Calculated properties

Na₄NiI₆F (Cm) by r2SCAN+U+rVV10 -> calculated least direct gap 0.56 eV, calculated band gap with spin-orbit coupling 0.42 eV
Ag₂MgZr₂F₁₄ (C2/m) by HSE06 -> calculated least direct gap 3.06 eV
LiBaSb (P6₃/mmc) by HSE06 -> calculated least direct gap 1.45 eV, calculated band gap with spin-orbit coupling 1.04 eV, calculated least direct gap with spin-orbit coupling 1.24 eV
CaV₂O₆ (C2/m) by GW (G0W0@r2SCAN) -> calculated least direct gap 5.20 eV, quasiparticle weight at valence top 0.73, quasiparticle weight at conduction bottom 0.73
Al₂Te₅ (C2/m) by HSE06 -> calculated least direct gap 1.85 eV, calculated band gap with spin-orbit coupling 1.39 eV, calculated least direct gap with spin-orbit coupling 1.59 eV
K3Y2PuO6 (C2/m) by HSE06 -> calculated least direct gap 2.85 eV
Fe₂RhCl₈ (Cm) by r2SCAN+U+rVV10 -> calculated least direct gap 0.98 eV
C₁₂H₁₄N₄O₄Zn (C2/c) by r2SCAN+rVV10 -> calculated least direct gap 3.61 eV
Tl₂MnPuCl₈ (P1̄) by r2SCAN+U -> calculated least direct gap 0.56 eV, calculated band gap with spin-orbit coupling 0.65 eV
CaAgAs (P6₃/mmc) by HSE06 -> calculated least direct gap 0.31 eV, calculated band gap with spin-orbit coupling 0.24 eV, calculated least direct gap with spin-orbit coupling 0.24 eV
CaCrPa2O8 (Cmmm) by HSE06 -> calculated least direct gap 2.27 eV, calculated band gap with spin-orbit coupling 2.22 eV
LiFe(CO₃)(SO₄) (P2₁) by r2SCAN+U -> calculated least direct gap 2.19 eV
KBaFeO3 (Cmce) by HSE06 -> calculated least direct gap 4.45 eV
KAgBeBr₄ (P2₁/m) by r2SCAN+rVV10 -> calculated least direct gap 3.67 eV
La₂WO₆ (Pbca) by HSE06 -> calculated least direct gap 4.39 eV, calculated band gap with spin-orbit coupling 4.36 eV, calculated least direct gap with spin-orbit coupling 4.36 eV
ZnAl₂Se₂S₂ (C2) by HSE06 -> calculated least direct gap 3.59 eV, calculated band gap with spin-orbit coupling 3.49 eV
ScPSe₃S (P1̄) by HSE06 -> calculated least direct gap 1.97 eV, calculated band gap with spin-orbit coupling 1.84 eV
AgAtCl₂ (C2/m) by HSE06 -> calculated least direct gap 1.42 eV, calculated band gap with spin-orbit coupling 1.32 eV, calculated least direct gap with spin-orbit coupling 1.41 eV
SrCoNpO5 (C2/c) by HSE06 -> calculated least direct gap 3.10 eV
TiSiTe₆ (C2/m) by HSE06 -> calculated least direct gap 0.72 eV, calculated band gap with spin-orbit coupling 0.48 eV, calculated least direct gap with spin-orbit coupling 0.57 eV
NaSrTlSn (F-43m) by HSE06 -> calculated least direct gap 0.55 eV, calculated band gap with spin-orbit coupling 0.00 eV
K₂HgSnI₄ (C2/m) by HSE06 -> calculated least direct gap 2.74 eV, calculated band gap with spin-orbit coupling 2.45 eV, calculated least direct gap with spin-orbit coupling 2.53 eV
KCr₅O₈ (C2/m) by HSE06 -> calculated least direct gap 4.43 eV
BeZnGe₂As₄ (I4̄2m) by HSE06 -> calculated least direct gap 0.73 eV, calculated band gap with spin-orbit coupling 0.35 eV, calculated least direct gap with spin-orbit coupling 0.62 eV